Simulation summary

Task: estimate the TASK on r2SCAN+rVV10 geometries result for an MFM capacitor at V = 0 (film: Pca21 Hf0.5Zr0.5O2 (001), both electrodes: TiN (111) with Ti termination) (8 cation planes thick, ordered alloy, rock-salt TiN strained to fit the film, abrupt single-domain model, polarization counted from cubic fluorite, with 1/2 O added and 1/2 H added for each outermost cation at its top interface) (remark: not checked against measurements).
Answer: difference between the polarities in the two interfaces' mean electron barrier (polarized up minus down) 0.47 eV